At the vdW-DF-C09 level, Sb substituting for Sn (site 5 of 5) in SiSn in Cm (1 in 15) (remark: doubtful: it includes the strain energy of another functional's geometry) shows a ΔE_sub of 0.69 eV. At the DFT-PBEsol level, a substitutional Bi impurity at the Ni site in δ-Al3Ni2 (1 in 12) shows a ΔE_sub of 4.31 eV. According to DFT-HSE06, Al substituting for Bi in La2BiO2 in I4/mmm (1 in 5) (remark: doubtful: it includes the strain energy of another functional's geometry) has a ΔE_sub of 2.25 eV. At the r²SCAN+rVV10 level, a substitutional In impurity at the Hg site (site 1 of 2) in tetragonal CuHg2GaS4 in No. 82 (1 in 8) shows a ΔE_sub of -0.24 eV. According to DFT-r2SCAN, a substitutional Se impurity at the In site (site 1 of 2) in InSb-IV in No. 63 (1 in 12) (remark: doubtful: it includes the strain energy of another functional's geometry) has a ΔE_sub of -0.18 eV. According to r²SCAN+rVV10, V substituting for W in Cr2Hf2WC5 in R-3m (1 in 4) (remark: doubtful: it includes the strain energy of another functional's geometry) has a ΔE_sub of -1.12 eV. According to PET-MAD-S 1.6 (machine-learned potential), a substitutional Ga impurity at the Zn site in rhombohedral CdHg2ZnS4 in No. 160 (1 in 4) has a ΔE_sub of 0.41 eV. At the DFT-PBEsol level, Fe substituting for Ir in SrIr2Zn in R-3m (1 in 16) shows a ΔE_sub of 0.30 eV.